First-principles data

1. amorphous SiOₓ with x = 1.5 (modelled as Si44O66), reaction Si-Si + H2O → Si-OH + H-Si of one molecule with one Si-Si bond, at one 2.41 Å bond picked for a low transition state, with the attacked Si bonded to 2 O and 2 Si, and the leaving Si to 4 Si at angles of 97°, 118° and 121° to the bond, at the transition state: r2SCAN+rVV10 (remark: the glass is a bond-switching model) Bader effective charge of the Si being attacked 2.26 e, net Bader charge on the departing Si 0.36 e, Bader charge of the oxygen from the molecule -1.41 e, Bader charge on the transferred H atom 0.41 e
2. wz-GaN with a cation-site Sc concentration of 41.7%, (0001) film, -1% epitaxial strain, one Ga28Sc20N48 SQS supercell: DFT (PBEsol) (remark: not checked against measurements) a lattice parameter 3.298 Å, c lattice parameter 5.245 Å
3. dried amorphous SiO2, with strained, exposed Si and 1.4 free OH per nm², F atom (bonded to Si of the surface; level with the adsorbate-free surface's top heavy atom) of reacted F2 (split into 2 × F (on Si)), coverage 0.69 per nm²: r2SCAN+rVV10 (remark: one small patch, and a learned potential made the glass; the surface is metastable, as it has a lower form; other products may be lower) F–Si bond length to the surface 1.57 Å
4. fluorinated monoclinic HfO2(001) at 7.6 bridging F per square nanometre, following adsorption of 3.8 HF per square nanometre, 1.05 nm² supercell: r2SCAN+rVV10 (remark: the starting surface has a lower form) Ev of the slab relative to E_vac -8.28 eV, vacuum-aligned CBM energy of the slab -3.57 eV